When interstitial H near the interface of SiO2 on relaxed Si0.25Ge0.75(001) (1.5 Å into the amorphous SiO2 from interface 2, bonded to 1 O at charge +1, bonded to 1 Si at charge -1, Fermi level at the VBM of Si0.25Ge0.75, against H2 molecules) is calculated with HISS (remark: one site in one model; not checked against measurements), the defect formation energy in charge state +1 is 0.88 eV. We ran rev-vdW-DF2 on CH3CH2O adsorbed on Ru(0001) precovered with 1.3 dmbd per nm² (1.59 nm² cell, dmbd: 2,3-dimethylbutadiene) (remark: this method missed its lab check on clean surfaces) and found that its formation energy (gas-phase references: CH4, H2O, H2) is 0.83 eV. We ran optB88-vdW//rev-vdW-DF2 on Cu(CH3CH(CH2)CH3) adsorbed on Al/Cu-terminated η2-CuAl(001) (axes b < c < a) (remark: the same calculation in rev-vdW-DF2 missed its lab check) and found that its formation energy referenced to solid Cu and gas-phase CH4 and H2 is 2.14 eV. When a Si vacancy near the interface of SiO2 on relaxed Si0.5Ge0.5(001) (1.8 Å into the Si0.5Ge0.5 from interface 2, at a site bonded to 1 Ge + 1 O + 2 Si, Fermi level at the VBM of Si0.5Ge0.5, against Si) is calculated with HSE (remark: one site in one model; the defect moves or rebonds away from this site; includes a wider rearrangement of the stack; not checked against measurements), the defect formation energy in charge state +1 is 2.74 eV.